beta-Si3N4 (space group P63/m), P on Si's site next to interstitial H, charge -1, spin 1/2, about C1 symmetry, nucleus: N with 2 Si at 1.74 Å and 1 P at 1.76 Å, 1.76 Å from the atom with the most spin / HSE06 (remark: this charge is never the stable one) / isotropic ¹⁴N hyperfine coupling a: 0.97 MHz / axial ¹⁴N hyperfine coupling b (A∥ = a + 2b): 2.64 MHz / quadrupole coupling eQVzz/h of ¹⁴N: -2.85 MHz / field-gradient asymmetry η: 0.55 / net spin on the atom (in its Voronoi cell): 0.057 electrons / net s spin on the atom (in its PAW sphere): 0.001 electrons